DFT results

Compound; Symmetry; Case; Functional; Remark; Minimum eigenvalue of ΔP_ij = P_ij(saddle) − ⟨P_ij(ground state)⟩, averaged over orientations, P being the elastic dipole tensor (positive for expansion) [eV]; ΔP_2 (ΔP_1 ≤ ΔP_2 ≤ ΔP_3), principal values of the saddle-point elastic dipole minus the orientation-averaged ground-state dipole, positive = expansive [eV]; ΔP_max, largest principal elastic dipole of the transition state after subtracting the orientation-averaged ground-state dipole (positive for dilatation of the crystal) [eV]
CuAu-I ordered In0.5Ga0.5As; P-4m2, No. 115; S(i) diffusion, an ordered alloy, path: the lowest for long-range travel within one plane, charge 0; HSE06; "a rival form or path lies close; not checked against measurements"; -4.5; -0.2; 7.7